DFT results

At the r2SCAN level, ZrIrSn (P-62m) shows a position of the reflectivity dip of 660 nm and a R_min at the reflectivity dip of 47 %.